First-principles data

oxygen vacancy in amorphous In–Ga–O (In:Ga = 1:1) was studied in HSE06 (relaxed in HSE06) (remark: a learned potential made the glass; not checked against measurements), where its σ of the lowest one-hop vacancy barrier over sites, charge +2 equals 0.32 eV.